Computed values

Compound, Functional, Remark, Nearest-neighbor Al-Al distance (shortest) [Å]
Σ19 (116)[1-10] symmetric tilt grain boundary in fcc Al, r2SCAN, a lower structure may exist, 2.64